Simulation summary

| compound | symmetry | case | theory | remark | result |
|---|---|---|---|---|---|
| a free-standing (101) film of 6 cation layers cut from polar orthorhombic (Pca21) ZrO2 | - | polar axis c, with 1 × (OH⁻ added on the positive face and H⁺ added on the negative face) per 37 Å² cell | r2SCAN on r2SCAN+rVV10 geometries | not checked against measurements | surface energy γ (mean of both faces, relative to the crystal and free H2O at 0 K) 1.20 J/m2; energy measured from the monoclinic (P21/c) bulk and a reservoir of free H2O at 0 K 514.2 meV per cation; energy of the uncleaved crystal above the bulk monoclinic phase (space group P21/c) 50.0 meV per cation; ΔE per surface charge pair added by H2O uptake, vs. the bare slab (negative if favorable) -2.834 eV |
| unsupported 6-cation-layer slab model of the rutile (P42/mnm) TiO2 (100) surface | - | 2×2 supercell, 3 HCl adsorbed on each surface per 54 Å² cell | r2SCAN on r2SCAN+rVV10 geometries | not checked against measurements | surface energy γ (mean of both faces, relative to the crystal and free HCl at 0 K) 0.21 J/m2; adsorption energy per HCl relative to the bare film (negative if favorable) -0.798 eV |
| vacuum-separated Hf0.5Zr0.5O2 (011) slab containing 8 cation layers and constructed from the monoclinic structure (space group P21/c) | - | cations ordered in alternating Hf and Zr planes, 3 H2O per surface, in-plane cell area 38 Å² | one-shot HSE06 on r2SCAN+rVV10 orbitals and geometries | the same calculation in r2SCAN+rVV10 missed its lab check | surface energy γ (mean of both faces, relative to the crystal and free H2O at 0 K) -0.14 J/m2; adsorption energy per H2O relative to the bare film (negative if favorable) -1.317 eV |
| free-standing (011) slab of polar orthorhombic (Pca21) HfO2 with 8 cation layers | - | polar axis: c, cell area: 37 Å², adsorbed H2O: 1 per face, H⁺ moved from positive to negative face: 1 | PBEsol on r2SCAN+rVV10 geometries | not checked against measurements | surface energy γ (mean of both faces, relative to the crystal and free H2O at 0 K) 0.80 J/m2; energy measured from the monoclinic (P21/c) bulk and a reservoir of free H2O at 0 K 291.7 meV per cation; energy of the uncleaved crystal above the bulk monoclinic phase (space group P21/c) 60.0 meV per cation |
| free-standing wurtzite (P6_3mc) GaN(10-10) slab with 6 cation layers | - | 2×1 supercell, 2 NH3 adsorbed on each surface per 33 Å² cell | r2SCAN+rVV10 | not checked against measurements | surface energy γ (mean of both faces, relative to the crystal and free NH3 at 0 K) 0.02 J/m2; 0 K formation energy E_form relative to wurtzite bulk (P63mc) and NH3(g) 3.1 meV per cation; adsorption energy per NH3 relative to the bare film (negative if favorable) -2.142 eV |
| a free-standing (0001) film of 8 cation layers cut from α (corundum, R-3c) Al2O3 | - | indexed on a 4.8 × 4.8 × 13.0 Å cell, with 1 H2O taken up on each face per 20 Å² cell | LDA on r2SCAN+rVV10 geometries | the same calculation in r2SCAN+rVV10 missed its lab check | surface energy γ (mean of both faces, relative to the crystal and free H2O at 0 K) 0.56 J/m2; adsorption energy per H2O relative to the bare film (negative if favorable) -1.781 eV |
| a free-standing (100) film of 8 cation layers cut from body-centred tetragonal (P42/mnm) AlN | - | indexed on a 5.3 × 5.3 × 3.1 Å cell, bare | PBEsol on r2SCAN+rVV10 geometries | not checked against measurements | surface energy γ (mean of both faces) 1.70 J/m2; energy referenced to the bulk hexagonal wurtzite (P63mc) crystal 292.9 meV per cation; energy of the crystal that it was cut from relative to the bulk wurtzite (P63mc) phase 76.8 meV per cation; magnitude of the vacuum-level offset between the two faces 0.00 eV |
| substrate-free film of 10 cation planes cut parallel to (110) from a halite-type MgO crystal (Fm-3m) | - | both in-plane lattice parameters strained by -2%, bare faces | r2SCAN on r2SCAN+rVV10 geometries | not checked against measurements | surface energy γ (mean of both faces, relative to the equally strained crystal) 2.57 J/m2; energy relative to the bulk rock salt (Fm-3m) phase without strain 405.1 meV per cation; energy of the equally strained crystal that it was cut from relative to the bulk rock salt (Fm-3m) phase without strain 23.7 meV per cation; magnitude of the vacuum-level offset between the two faces 0.00 eV |
| hexagonal elemental ruthenium (Ru) | P63/mmc, no. 194 | (10-11)-oriented surface, unreconstructed terrace terminated by two closely spaced atomic layers | r2SCAN+rVV10 on rescaled PBEsol geometries | not checked against measurements | surface energy γ 3.51 J/m2 |
| tetragonal niobium trialuminide (NbAl3) | I4/mmm, no. 139 | (213)-oriented surface, outer planes as cut: Al/Nb/Al/Al at depths of 0.0/0.4/0.7/1.1 Å, axes: 3.8 × 3.8 × 8.6 Å | RPBE//rev-vdW-DF2 | not checked against measurements | surface energy γ (at mid-range chemical potentials) 1.90 J/m2 |
| (001) slab in vacuum with 6 cation layers cleaved from bulk α-PbO2-type SnO2 (space group Pbcn) | - | Miller indices referred to a 4.7 × 5.7 × 5.2 Å cell, clean surface | PBEsol on r2SCAN+rVV10 geometries | not checked against measurements | surface energy γ (mean of both faces) 1.55 J/m2; total energy referenced to the bulk rutile structure (space group P42/mnm) 479.9 meV per cation; bulk transformation energy from rutile (P42/mnm) to the polymorph from which the slab was cut 42.4 meV per cation; magnitude of the vacuum-level offset between the two faces 0.00 eV |